Computed values

Task: estimate the r2SCAN result for Nb2AsP (Cm).
Answer: enthalpy of formation -1.0 eV per atom

Q: What does r2SCAN give for silver aluminate (I-42d, tetragonal)?
A: The enthalpy of formation is -2.1 eV per atom.

Task: estimate the r2SCAN result for Pb2ZnS3 (C2/m, monoclinic).
Answer: enthalpy of formation -0.6 eV per atom

Q: What does HSE06+D3(BJ) give for ScBr2Cl (P1, triclinic)?
A: The enthalpy of formation is -2.2 eV per atom.

Task: estimate the MACE-MPA-0 (machine-learned potential) result for FeRuB2 (Imm2).
Answer: enthalpy of formation -0.2 eV per atom

Task: estimate the LDA result for InGaSb2 (C222) (remark: doubtful: it includes the strain energy of another functional's geometry).
Answer: enthalpy of formation 0.0 eV per atom

Task: estimate the PBEsol result for Zr4RuCu (Cmmm).
Answer: enthalpy of formation -0.3 eV per atom

Task: estimate the r2SCAN result for Hf6Nb2CrIn3 (Cmmm, orthorhombic).
Answer: enthalpy of formation -0.1 eV per atom